Within PBEsol, the (110) surface of Ge [Ia-3] (4.9 Å film, hydrogen-capped) is found to have an ionization potential of 4.83 eV. A 2D slab of TaSTe [R3m, no. 160] (2 layers) was studied in PBE+D3(BJ), where its mean distance to the nearest neighbour equals 2.577 Å, its height between the outermost atoms equals 9.779 Å and its mean spacing of the layers equals 6.401 Å.